First-principles data

At the r2SCAN level, KPbP (Imma) shows a mean bond length at the P site for 6-fold coordination of 3.115 Å.

At the PBEsol level, Nb₂AsP (Pc) shows a mean bond length at the P site for 6-fold coordination of 2.557 Å and a mean bond length at the As site for 6-fold coordination of 2.574 Å.

According to PBEsol, Co₂Ni₂AsP₃ (Pmm2) has a mean bond length at the P site for 6-fold coordination of 2.305 Å.

According to PBEsol, Ta₂Nb₂P₃N (C2) has a mean bond length at the P site for 6-fold coordination of 2.475 Å and a mean bond length at the N site for 6-fold coordination of 2.402 Å.

At the PBE level, Ta3Nb3PN5 (C2) shows a mean bond length at the P site for 6-fold coordination of 2.380 Å and a mean bond length at the N site for 6-fold coordination of 2.283 Å.